DFT results

Q: What does MACE-MPA-0 (machine-learned potential) give for Ga2AlP3 (C222)?
A: The formation enthalpy is -0.50 eV/atom.